Calculated properties

Task: estimate the r2SCAN result for an O atom (bonded to 1 In, 1 Ga and 2 Zn; 3.69 Å from the defect) at an O vacancy holding one H (charge +1; as H on metal; the missing O was bonded to 1 In, 1 Ga and 1 Zn; nearest metals In at 1.7 Å, Ga at 2.1 Å, Zn at 2.2 Å, Zn at 2.8 Å and Ga at 3.0 Å) in a-InGaZnO4 model prepared by cooling at 3 K/ps (remark: not checked against measurements; a learned potential made the glass; without the cell's charged background, about 0.2 eV higher per unit of positive charge; with the core hole its sign may differ).
Answer: initial-state chemical shift of the O 1s binding energy from its mean in the defect-free film 0.20 eV and O 1s binding energy shift without final-state effects, relative to the same atom in the absence of the defect -0.13 eV